compound, case, theory, remark, result
amorphous GaZnO_x (Ga/Zn = 1/1), "Zn atom (bonded to 4 O at 1.85 to 2.12 Å), melt-quench model no. 4, without defects", LAK on r2SCAN geometries, such values missed their lab check; a learned potential made the glass, nuclear quadrupole coupling constant C_Q of ⁶⁷Zn 26.7 MHz
amorphous InGaZnO_x (In/Ga/Zn molar ratio 1/2/1), "Zn atom (bonded to 4 O at 1.88 to 2.11 Å), melt-quench model no. 8, without defects", r2SCAN with semicore states, "such values missed their lab check; a learned potential made the glass; the sign means little, as η is near 1", nuclear quadrupole coupling constant C_Q of ⁶⁷Zn 24.3 MHz
amorphous InZnO_x (In/Zn = 1/3), "Zn atom (bonded to 4 O at 1.93 to 2.05 Å), melt-quench model no. 5, without defects", LAK on r2SCAN geometries, "such values missed their lab check; a learned potential made the glass; the sign means little, as η is near 1", nuclear quadrupole coupling constant C_Q of ⁶⁷Zn 21.4 MHz
amorphous InZnO_x (In/Zn = 1/2), "Zn atom (neighbours O at 1.95, 1.96, 1.98 and 1.99 Å; nearest metal Zn at 2.81 Å; 2.31 Å from the defect) at interstitial H (charge +1; as a hydroxyl; nearest metals Zn at 2.3 Å, Zn at 2.4 Å, Zn at 2.6 Å, Zn at 2.6 Å and Zn at 2.6 Å)", HSE06 on r2SCAN geometries, such values missed their lab check; a learned potential made the glass, nuclear quadrupole coupling constant C_Q of ⁶⁷Zn 28.7 MHz; quadrupolar asymmetry parameter ηQ 0.12
amorphous In-Ga-Zn oxide (In:Ga:Zn = 2:1:3), "Zn atom (bonded to 5 O at 1.95 to 2.16 Å), defect-free, quenched sample 4", r2SCAN with semicore states, such values missed their lab check; a learned potential made the glass, nuclear quadrupole coupling constant C_Q of ⁶⁷Zn 10.6 MHz
amorphous InGaZnO_x (In/Ga/Zn molar ratio 2/1/2), "Zn atom (bonded to 5 O; 1.92 Å from the defect) at an O vacancy (charge +2; the missing O was bonded to 2 In, 1 Ga and 1 Zn; nearest metals Ga at 1.6 Å, Zn at 1.9 Å, In at 2.5 Å, In at 2.7 Å and In at 3.3 Å)", LAK on r2SCAN geometries, such values missed their lab check; a learned potential made the glass; includes a lasting rearrangement of the glass, nuclear quadrupole coupling constant C_Q of ⁶⁷Zn -6.4 MHz
amorphous InGaZnO_x (In/Ga/Zn molar ratio 1/3/6), "Zn atom (bonded to 4 O; 3.26 Å from the defect) at interstitial H (charge -1; as H on metal; nearest metals Zn at 1.7 Å, Ga at 1.9 Å, Zn at 2.1 Å, Ga at 2.4 Å and Zn at 2.9 Å)", r2SCAN meta-GGA, "such values missed their lab check; a learned potential made the glass; usually not the lowest form at this charge; the sign means little, as η is near 1", nuclear quadrupole coupling constant C_Q of ⁶⁷Zn 7.2 MHz; quadrupolar asymmetry parameter ηQ 0.91
amorphous InZnO_x (In/Zn = 2/1), "Zn atom (bonded to 4 O; 2.49 Å from the defect) at interstitial H (charge +1; as a hydroxyl; nearest metals Zn at 2.4 Å, Zn at 2.5 Å, In at 2.6 Å, Zn at 2.6 Å and Zn at 3.0 Å)", HSE06 on r2SCAN geometries, such values missed their lab check; a learned potential made the glass, nuclear quadrupole coupling constant C_Q of ⁶⁷Zn 15.4 MHz
amorphous GaZnO_x (Ga/Zn = 1/2), "Zn atom (bonded to 3 O; to 4 O without the defect; 3.00 Å from the defect) at interstitial H (charge -1; as a hydroxyl; nearest metals Zn at 2.4 Å, Ga at 2.6 Å, Zn at 2.6 Å, Ga at 2.6 Å and Zn at 3.0 Å)", LAK on r2SCAN geometries, "such values missed their lab check; a learned potential made the glass; metals trap two of the electrons, and in HSE06 such forms are almost never as stable as charge +1", nuclear quadrupole coupling constant C_Q of ⁶⁷Zn -21.0 MHz
amorphous Ga-Zn oxide (Ga:Zn = 1:5), "Zn atom (bonded to 5 O; 3.39 Å from the defect) at interstitial H (charge -1; as H on metal; nearest metals Zn at 1.6 Å, Zn at 1.8 Å, Zn at 3.0 Å, Zn at 3.0 Å and Zn at 3.2 Å)", LAK on r2SCAN geometries, such values missed their lab check; a learned potential made the glass; usually not the lowest form at this charge, nuclear quadrupole coupling constant C_Q of ⁶⁷Zn 18.3 MHz
amorphous GaZnO_x (Ga/Zn = 2/1), "Zn atom (bonded to 5 O; to 4 O without the defect; 2.81 Å from the defect) at interstitial H (charge -1; as H on metal; nearest metals Ga at 1.6 Å, Ga at 2.7 Å, Zn at 2.8 Å, Zn at 3.0 Å and Ga at 3.0 Å)", HSE06 on r2SCAN geometries, such values missed their lab check; a learned potential made the glass; usually not the lowest form at this charge; includes a lasting rearrangement of the glass, nuclear quadrupole coupling constant C_Q of ⁶⁷Zn 27.3 MHz
amorphous In-Zn oxide (In:Zn = 5:1), "Zn atom (bonded to 4 O; 2.46 Å from the defect) at interstitial H (charge -1; as H on metal; nearest metals Zn at 1.7 Å, In at 2.0 Å, Zn at 2.5 Å, Zn at 3.2 Å and In at 3.3 Å)", r2SCAN meta-GGA, such values missed their lab check; a learned potential made the glass; usually not the lowest form at this charge, nuclear quadrupole coupling constant C_Q of ⁶⁷Zn -18.1 MHz; quadrupolar asymmetry parameter ηQ 0.50
amorphous GaZnO_x (Ga/Zn = 5/1), "Zn atom (bonded to 4 O; 3.03 Å from the defect) at an O vacancy holding two H (charge +2; as one H on metal and a hydroxyl; the missing O was bonded to 3 Ga; nearest metals Ga at 1.9 Å, Ga at 2.0 Å, Ga at 2.1 Å, Zn at 3.0 Å and Ga at 3.1 Å)", LAK on r2SCAN geometries, such values missed their lab check; a learned potential made the glass, nuclear quadrupole coupling constant C_Q of ⁶⁷Zn -11.6 MHz
"a-InGaZnO4 (low density, 4.75 g/cc)", "Zn atom (bonded to 4 O; 3.16 Å from the defect) at an O vacancy with one H 4.1 Å away (charge +1; as H on metal; the missing O was bonded to 2 Ga and 1 Zn; the metals nearest to the vacant site are Zn at 2.0 Å, Ga at 2.5 Å, Ga at 3.3 Å, In at 3.6 Å and In at 3.7 Å)", HSE06 on r2SCAN geometries, "such values missed their lab check; a learned potential made the glass; includes a lasting rearrangement of the glass; the sign means little, as η is near 1", nuclear quadrupole coupling constant C_Q of ⁶⁷Zn -16.0 MHz
amorphous InZnO_x (In/Zn = 1/1), "Zn atom (bonded to 4 O; 3.39 Å from the defect) at an O vacancy (charge 0; the missing O was bonded to 1 In and 2 Zn; nearest metals Zn at 1.7 Å, In at 1.8 Å, Zn at 2.3 Å, Zn at 3.4 Å and Zn at 3.5 Å)", HSE06 on r2SCAN geometries, such values missed their lab check; a learned potential made the glass; the structure isn't a minimum in HSE06, nuclear quadrupole coupling constant C_Q of ⁶⁷Zn -31.0 MHz
amorphous In-Ga-Zn oxide (In:Ga:Zn = 1:1:4), "Zn atom (bonded to 5 O; to 4 O without the defect; 2.43 Å from the defect) at interstitial H (charge +1; as a hydroxyl; nearest metals Zn at 2.4 Å, Zn at 2.4 Å, Zn at 2.5 Å, Zn at 2.7 Å and In at 2.7 Å)", HSE06 on r2SCAN geometries, such values missed their lab check; a learned potential made the glass, nuclear quadrupole coupling constant C_Q of ⁶⁷Zn 16.0 MHz
amorphous InZnO_x (In/Zn = 1/5), "Zn atom (bonded to 4 O; 2.71 Å from the defect) at interstitial H (charge -1; as H on metal; nearest metals Zn at 1.7 Å, Zn at 1.8 Å, Zn at 2.2 Å, Zn at 2.7 Å and Zn at 2.7 Å)", r2SCAN meta-GGA, such values missed their lab check; a learned potential made the glass; usually not the lowest form at this charge, nuclear quadrupole coupling constant C_Q of ⁶⁷Zn 21.2 MHz; quadrupolar asymmetry parameter ηQ 0.79
amorphous In-Ga-Zn oxide (In:Ga:Zn = 3:2:1), "Zn atom (bonded to 5 O; to 4 O without the defect; 3.38 Å from the defect) at an O vacancy holding one H (charge -1; as H on metal; the missing O was bonded to 1 In, 2 Ga and 1 Zn; nearest metals Ga at 1.8 Å, Ga at 2.2 Å, In at 2.5 Å, Ga at 3.0 Å and Zn at 3.2 Å)", LAK on r2SCAN geometries, "such values missed their lab check; a learned potential made the glass; it may ionize in a larger cell; metals trap two of the electrons, and in HSE06 such forms are almost never as stable as charge +1; includes a lasting rearrangement of the glass; the sign means little, as η is near 1", nuclear quadrupole coupling constant C_Q of ⁶⁷Zn 20.4 MHz
amorphous InGaZnO_x (In/Ga/Zn molar ratio 10/1/1), "Zn atom (bonded to 5 O at 2.02 to 2.27 Å), melt-quench model no. 6, without defects", r2SCAN with semicore states, such values missed their lab check; a learned potential made the glass, nuclear quadrupole coupling constant C_Q of ⁶⁷Zn 17.7 MHz
amorphous In-Ga-Zn oxide (In:Ga:Zn = 1:4:1), "Zn atom (bonded to 4 O; 2.86 Å from the defect) at an O vacancy holding one H (charge +1; as H on metal; the missing O was bonded to 1 In, 2 Ga and 1 Zn; nearest metals Ga at 1.8 Å, In at 2.3 Å, Ga at 2.8 Å, Zn at 2.9 Å and Zn at 3.2 Å)", r2SCAN meta-GGA, such values missed their lab check; a learned potential made the glass, nuclear quadrupole coupling constant C_Q of ⁶⁷Zn 23.8 MHz; quadrupolar asymmetry parameter ηQ 0.61
amorphous InGaZnO_x (In/Ga/Zn molar ratio 1/1/2), "Zn atom (bonded to 4 O; 3.52 Å from the defect) at an O vacancy holding one H (charge +1; as H on metal; the missing O was bonded to 1 Ga and 3 Zn; nearest metals Zn at 1.8 Å, Zn at 1.8 Å, Zn at 2.2 Å, Ga at 2.7 Å and Zn at 3.3 Å)", r2SCAN meta-GGA, "such values missed their lab check; a learned potential made the glass; the sign means little, as η is near 1", nuclear quadrupole coupling constant C_Q of ⁶⁷Zn -10.6 MHz; quadrupolar asymmetry parameter ηQ 0.95
amorphous InGaZnO_x (In/Ga/Zn molar ratio 5/1/3), "Zn atom (bonded to 4 O; 2.81 Å from the defect) at interstitial H (charge -1; as a hydroxyl; nearest metals Zn at 2.5 Å, Zn at 2.8 Å, In at 2.8 Å, In at 2.8 Å and Zn at 2.8 Å)", HSE06 on r2SCAN geometries, "such values missed their lab check; a learned potential made the glass; it may ionize in a larger cell; metals trap two of the electrons, and in HSE06 such forms are almost never as stable as charge +1; includes a lasting rearrangement of the glass", nuclear quadrupole coupling constant C_Q of ⁶⁷Zn 22.6 MHz